Computed values

With r2SCAN+rVV10 with HSE06 band edges, we obtain for a substitutional vanadium impurity at the titanium site in TiSnO$_3$ [P2$_1$/m] (remark: further charges may be stable) a unpaired electrons (charge +1) of 0.00, a unpaired electrons (charge 0) of 1, a unpaired electrons (charge -1) of 2 and a unpaired electrons (charge -3) of 2.

Calculations on a calcium-site vacancy in Ca$_3$MgO$_4$ [Cmmm] (2a site at (0, 0, 0)) with r2SCAN with HSE06 band edges (remark: further charges may be stable) yield a unpaired electrons (charge +2) of 0.00, a unpaired electrons (charge -1) of 1 and a unpaired electrons (charge -2) of 0.00.

With r2SCAN+rVV10 with HSE06 band edges, we obtain for a substitutional sulfur impurity at the oxygen site in SnHPO$_4$ [P2$_1$/c] (Wyckoff 4e, x = 0.49, y = 0.08, z = 0.77) a unpaired electrons (charge +2) of 0.00, a unpaired electrons (charge +1) of 1 and a unpaired electrons (charge 0) of 0.00.

With r2SCAN with HSE06 band edges, we obtain for a substitutional europium impurity at the barium site in Ba$_4$B$_2$ON$_4$ [Cmce] (Wyckoff site 8f, x = 0, y = 0.19, z = 0.31) (remark: further charges may be stable) a unpaired electrons (charge +2) of 5, a unpaired electrons (charge +1) of 6, a unpaired electrons (charge 0) of 7 and a unpaired electrons (charge -1) of 8.

Calculations on Ga vacancy in wurtzite GaN [P63mc] with r2SCAN with HSE06 band edges yield a unpaired electrons (charge +3) of 0.00, a unpaired electrons (charge +1) of 0.00, a unpaired electrons (charge 0) of 3, a unpaired electrons (charge -1) of 2, a unpaired electrons (charge -2) of 1 and a unpaired electrons (charge -3) of 0.00.

Calculations on S vacancy in SrAl2S4 [Fddd] (site 32h at 0.0 0.25 0.67) with r2SCAN with HSE06 band edges (remark: further charges may be stable) yield a unpaired electrons (charge +2) of 0.00, a unpaired electrons (charge 0) of 0.00, a unpaired electrons (charge -1) of 1 and a unpaired electrons (charge -2) of 0.00.

Calculations on interstitial lanthanum in La$_4$SiO$_8$ [Pnma] with r2SCAN with HSE06 band edges (remark: further charges may be stable) yield a unpaired electrons (charge +4) of 1, a unpaired electrons (charge +3) of 0.00, a unpaired electrons (charge +2) of 1 and a unpaired electrons (charge +1) of 2.

With r2SCAN+rVV10 with HSE06 band edges, we obtain for an indium-site vacancy in In$_2$Se$_2$S [I4$_1$md] (remark: further charges may be stable) a unpaired electrons (charge +1) of 0.00, a unpaired electrons (charge -1) of 0.00, a unpaired electrons (charge -2) of 1 and a unpaired electrons (charge -3) of 0.00.